First-principles data

Task: estimate the r2SCAN result for C7H10N6O8S (space group P-1).
Answer: r2SCAN gap without the coupling 1.75 eV

Task: estimate the r2SCAN result for Ba(PF6)Cl (space group R3m).
Answer: r2SCAN gap without the coupling 6.22 eV

Task: estimate the r2SCAN result for SrB2S3O13 (space group #62).
Answer: r2SCAN gap without the coupling 7.32 eV

Q: What does r2SCAN give for AcB3O6 (space group #72)?
A: The r2SCAN gap without the coupling is 5.51 eV.

Q: What does r2SCAN give for Na8SnSi6O18 (space group R-3m)?
A: The r2SCAN gap without the coupling is 4.87 eV.

Task: estimate the r2SCAN result for C14H11ClN2OS (space group #2).
Answer: r2SCAN gap without the coupling 2.55 eV

Q: What does r2SCAN give for CsBiBeCl6 (space group #143)?
A: The r2SCAN gap without the coupling is 4.27 eV.

Q: What does r2SCAN give for LiSrAsS3 (space group #14)?
A: The r2SCAN gap without the coupling is 2.09 eV.

Task: estimate the r2SCAN result for TlHgIrF6 (space group #163).
Answer: r2SCAN gap without the coupling 1.27 eV

Q: What does r2SCAN give for Mg3V2O8 (space group #166)?
A: The r2SCAN gap without the coupling is 3.72 eV.
Experimentally, Mg3V2O8 (Cmce) has an optical gap of 3.85 eV (fundamental absorption boundary, optical absorption).

Task: estimate the r2SCAN result for CsRb2Al3F12 (space group #166).
Answer: r2SCAN gap without the coupling 7.38 eV

Q: What does r2SCAN give for C3H10BF4N (space group #11)?
A: The r2SCAN gap without the coupling is 8.64 eV.